{"compound": "first intermediate in the aqueous oxidation of the Si-Si bond of Si(SiH3)F2-SiH3 (a cluster model of silicon) by HO2⁻", "system": "6 further explicit waters, etchant at 1 mol/L, multistep oxidation; at this point: adduct", "method": "ωB97M-V/SMD//B3LYP-D4", "Wiberg bond index (WBI) for the Si-Si bond to the departing group": 0.91, "IAO charge on the central Si atom [e]": 1.16, "leaving-silicon IAO charge [e]": 0.31, "Si-O WBO (newly formed bond)": 0.37}
{"compound": "RuCl2(CO)3* + H* → RuCl(CO)3* + HCl* step on the (110) surface of RuAl with mixed Al/Ru termination", "method": "harmonic transition-state theory on RPBE//rev-vdW-DF2", "remark": "the barrier may be too low, as DFT didn't follow the whole path; the saddle is mainly another motion than the bond's breaking", "log₁₀(k_1/s⁻¹), forward step, per site with θ = 1 for each adsorbed reactant, T = 200 °C": -0.1, "log₁₀(k_1/s⁻¹), forward step, per site with θ = 1 for each adsorbed reactant, T = 300 °C": 2.4, "log₁₀(k_1/s⁻¹), forward step, per site with θ = 1 for each adsorbed reactant, T = 400 °C": 4.2, "log10 of the reverse rate constant in s⁻¹ at 300 °C, per site at unit coverages": 10.5}
{"compound": "monoclinic HfO2", "system": "interstitial hydrogen next to tantalum replacing hafnium, N↑ − N↓ equivalent to 0 μB at q = 0 and 1 μB at q = -1", "method": "HSE06 + one-dimensional multiphonon theory", "remark": "near or past the s-wave limit, so it only shows fast capture; such values missed their lab check badly, and real capture can be far faster", "direct NMP electron capture cross section, 300 K, charge state 0 [cm²]": 2.2e-14, "direct NMP electron capture cross section, 150 K, charge state 0 [cm²]": 3.5e-14, "direct NMP electron capture cross section, 450 K, charge state 0 [cm²]": 1.6e-14, "direct multiphonon rate coefficient for electron capture at room temperature into the defect with initial charge q = 0 [cm³/s]": 2.1e-07, "activation energy of the electron capture cross-section near 300 K, charge state 0 [eV]": -0.02}
{"compound": "reaction of HF with SiH2(GeH3)–GeH3 (model compound for SiGe) that cleaves the Si–Ge linkage in aqueous solution", "system": "1 further explicit water, etchant at 1 mol/L, associative path", "method": "DLPNO-CCSD(T)/CBS//B3LYP-D4 plus ωB97M-V/SMD solvation", "remark": "this method missed its lab check; the change with temperature is unreliable; ωB97M-V's barriers for Ge and SiGe are far above those from measured etch rates", "log10 of the per-bond transition state theory rate in s⁻¹ at 80 °C in 1 M etchant": -9.8}
{"compound": "Zr at the coincidence interface of Rh(111) with O-terminated α-quartz SiO2(0001)", "system": "one solute atom per 0.81 nm², matched at 13:4 surface cells, rotated by 13.9°, SiO2 strained by -1.5% and -1.5%", "method": "DFT (r2SCAN)", "remark": "not checked against measurements; an idealized interface, with no sites tried inside the SiO2; the host has moments that may be an artifact; the fracture surfaces are metastable; the bare oxygen-rich face may have a lower form", "solute free-surface segregation energy, Rh fracture surface vs bulk Rh substitutional site (negative if favourable) [eV]": -0.57}
{"compound": "amorphous In-Ga-Zn oxide (In:Ga:Zn = 3:2:1)", "system": "Ga atom (with a share of the trapped electrons; neighbours O at 1.88, 1.91 and 1.93 Å; nearest metal In at 2.96 Å; 1.59 Å from the defect) at an O vacancy (charge 0; the missing O was bonded to 3 In and 1 Ga; nearest metals Ga at 1.6 Å, In at 2.0 Å, In at 2.6 Å, In at 2.6 Å and In at 3.6 Å)", "method": "LAK ΔSCF on r2SCAN geometries", "remark": "not checked against measurements; a learned potential made the glass", "core-electron binding energy shift ΔCEBE of Ga 2p from the Ga mean in the defect-free film [eV]": -0.80}
{"compound": "amorphous Si2N2O with 1.7 NH2, 3.4 OH and 3.4 NH per nm²", "system": "band of the bend of OH bonded to Si (mixed with the antisymmetric Si-N stretch of NH bonded to two Si; the 2nd highest in wavenumber of 3 such; one mode per cell), 1.2 nm² cell", "method": "r2SCAN+rVV10", "remark": "one small patch, and a learned potential made the glass", "assigned motion's contribution to the vibrational band [%]": 47}
{"compound": "the gas-phase abstraction Nb(CH3)3Cl2 + H → Nb(CH2)(CH3)2Cl2 + H2", "method": "ωB97X-D3(BJ)", "remark": "a species has a lower, rearranged form", "Δ_rS(298 K, 1 bar) [J/(mol K)]": 29.5, "ZPE contribution to the enthalpy of reaction [kJ mol⁻¹]": -7.7}